Calculated properties

formula & space group & method & bulk modulus [GPa] \\
\hline
Na$_2$LiAlH$_6$ & Fm$\bar{3}$m & r2SCAN & 37 \\
Sc2Fe & I4/mmm & r2SCAN & 70 \\
Sr3IrGa3 & C2/m & r2SCAN & 39 \\
Ba$_2$NdIrO$_6$ & Fm$\bar{3}$m & r2SCAN & 145 \\
Y$_3$Mg$_4$Ag$_4$ & Immm & r2SCAN & 59 \\
Ba5OS4 & I4 & r2SCAN+rVV10 & 45 \\
La$_4$AgO$_7$ & C2/m & r2SCAN & 118 \\
Li$_2$CdSnS$_4$ & Pmn2$_1$ & r2SCAN & 39 \\
Sr19In8N7 & Fm-3m & r2SCAN+rVV10 & 42 \\
ordered CaPt$_2$Sn$_{0.5}$Si$_{1.5}$ & P$\bar{4}$m2 & r2SCAN & 130 \\
DyRu2P2 & I4/mmm & r2SCAN & 178 \\
Ba$_2$NiNbO$_6$ & Fm$\bar{3}$m & r2SCAN+U & 139 \\
Ba$_2$LaIrO$_6$ & Fm$\bar{3}$m & r2SCAN & 138 \\
Y(NO$_3$)$_3$ & P2$_1$/c & r2SCAN+rVV10 & 28 \\
TaCrSi4 & C2/m & r2SCAN & 197 \\
La4V5Si4O22 & P-1 & r2SCAN+U & 163 \\